Simulation summary

formula; symmetry; theory; result
Y4RhTe3; Cmmm; r2SCAN meta-GGA; "mass density 6.117 g/cc; average nearest-neighbor distance 2.929 Å; lattice parameter a 8.853 Å; b-axis lattice constant 12.28 Å; cell length c 4.203 Å; average distance from the Rh site to its 6 nearest neighbors 2.805 Å"
Ni3Ga; I4/mmm; DFT (PBEsol); "mass density 9.288 g/cc; average nearest-neighbor distance 2.467 Å; lattice parameter a 3.622 Å; cell length c 6.699 Å; average distance from the Ga site to its 12 nearest neighbors 2.498 Å"